Computed values

crystal  system  theory  remark  C_Q (e²qQ/h) of ⁷¹Ga [MHz]
low-density amorphous InGaZnO4 (5.24 g/cm³)  Ga atom (bonded to 4 O; 3.56 Å from the defect) at an O vacancy (charge +2; the missing O was bonded to 1 In and 3 Zn; nearest metals In at 2.2 Å, Zn at 2.3 Å, Zn at 2.4 Å, Zn at 2.5 Å and Ga at 3.6 Å)  LAK on r²SCAN geometries  such values missed their lab check; a learned potential made the glass; includes a lasting rearrangement of the glass  17.0